DFT-PBEsol gives Cr2Tl (#139) (ε_biax = -1.5% in the (001) plane) a lattice constant a of 2.987 Å, a lattice constant c of 9.802 Å, a density of 11.71 g/cm³, a mean distance to the nearest neighbour of 2.526 Å, a shortest distance from Cr to its first shell of neighbours of 2.361 Å and a longest distance from Cr to its first shell of neighbours of 2.361 Å.
LDA+SOC gives NaSb (#123) a mean Fermi velocity of 10.87 10⁵ m/s.
DFT-PBEsol predicts that Hf2Ag (#139) has a density of 12.97 g/cm³, a mean distance to the nearest neighbour of 2.967 Å, a lattice constant a of 3.178 Å, a lattice constant c of 11.78 Å and a mean distance from the Ag site to its 12 nearest neighbours of 3.037 Å.
SevenNet-l3i5+D3(BJ) (machine-learned potential) gives Ti2N2S (Cmc21) (remark: without LO-TO splitting) a highest zone-center phonon of 730 cm⁻¹.
DFT (LDA) gives Zn2AsI (#160) a volume of 25.8 Å³ per atom.
DFT-PBE predicts that Pt2NCl (#77) (ε_biax = +0.5% in the (001) plane) has a strain normal to the (001) plane of -0.338 %.
GFN1-xTB (tight binding) gives a freestanding sheet of ZrS2 (uniaxial strain εxx = -1.5%, x ∥ shortest lattice vector) an energy relative to the unstrained cell of 1.372 meV/atom and a uniaxial stress, positive in tension of -0.715 N/m.
RPBE gives Li2PbNP (#123) (in the Li2PbNAs lattice) a bulk modulus of 44 GPa.
DFT-PBEsol predicts that TiCrO2 (#164) has a magnetic moment of 0.99 μB per atom.
DFT-PBEsol gives La3TiO6 (#189) a volume of 19.8 Å³ per atom.
DFT (LDA) predicts that SnZn3Te4 (#123) has a volume of 24.4 Å³ per atom.
HSE06@PBE predicts that Ca4PSbO (I4mm) (-0.8% biaxial strain in the (001) plane) has a computed smallest direct gap of 2.158 eV.